Calculated properties

formula, space group, system, theory, remark, result
Bi3Pt4SbAs4, R3, -, r²SCAN, -, reflectance at 589 nm 57.62 %; refractive index at 589 nm 4.720; extinction coefficient at 589 nm 3.440; refractive index at 193 nm 1.376; extinction coefficient at 193 nm 2.311
Cu2InGa3Te8, F222, -, GGA-PBEsol, -, density of states within about 0.4 eV of the Fermi level 0.486 states/eV per atom; energy of mixing from CuGa2Te4 and CuIn2Te4 in the P-42m structure 4.803 meV/atom
ilmenite TiNiO3, R-3, "(11-20) face, 10.0 Å thick", r²SCAN, not the ground state, surface energy 1.58 J/m2
wurtz-stannite HgCu2SiS4, -, "Pt dopant on a Hg site (Pt_Hg), 1/4 substitution", r²SCAN, -, substitution energy 1.15 eV
Mo3Ti, P2_1/m, "(010) face, 4.4 Å thick", GGA-PBEsol, -, density of states within about 0.2 eV of the Fermi level 1.457 states/eV per atom
GaZnBa, Pnma, "(010) face, 9.7 Å thick", vdW-DF2, -, work function 2.86 eV
Zn3Mg2Se4Te, R3m, "neutral Mg vacancy (V_Mg) (next to 1 Se and 3 Te), pure-element reservoirs, 40-atom supercell", r²SCAN, doubtful, formation energy 3.35 eV
Ga7AlTe4Se4, P3m1, "Ge substituting for Ga (site 5 of 7), 1 in 21", rVV10, -, substitution energy 1.05 eV